{"compound": "Sc3InS6 (scandium indium sulfide)", "space_group": "I41/amd, no. 141", "method": "HSE06", "calculated bandgap energy [eV]": 1.8}
{"compound": "Ti-Cr-Co compound Ti3CrCo2", "space_group": "P-3m1, no. 164", "method": "r2SCAN+rVV10", "volume [Å3/atom]": 13}
{"compound": "ordered Ba1.5Ca0.5Zn", "space_group": "P4mm, no. 99", "method": "r2SCAN+rVV10", "mass per unit volume [g/cm³]": 4.13, "decomposition energy (negative if stable) [meV/atom]": 26, "cohesion energy [eV atom⁻¹]": 2.17, "N(EF) [per eV per atom]": 0.92}
{"compound": "Rb3Nb(O2)4 (rubidium tetraperoxoniobate)", "space_group": "I-42m, no. 121", "method": "HSE06", "total magnetic moment per atom [μB per atom]": 0.0}
{"compound": "Ca6SiO8", "space_group": "Fm-3m, no. 225", "method": "r²SCAN", "shear modulus G [GPa]": 80, "Young's modulus E [GPa]": 197}
{"compound": "BaYCuS3 (barium yttrium copper sulfide)", "space_group": "Cmcm, no. 63", "system": "(010)-oriented surface", "method": "RPBE", "remark": "on (010), C nearest to Ba, O to Ba and S", "RPBE dissociative adsorption energy of CO2 (adjacent fragments) [eV]": 1.93}
{"compound": "dolomite-type SrSn(BO3)2", "system": "start: r²SCAN", "method": "GW (G0W0 from r2SCAN)", "calculated bandgap energy [eV]": 6.9}
{"compound": "TiO2-II", "space_group": "Pbcn", "method": "r2SCAN for the defects, against the other code's G0W0 band edges", "p-type pinning energy E_pin(p) − E_VBM(G₀W₀) [eV]": 1.63, "n-type doping limit below the G0W0 CBM [eV]": -0.22}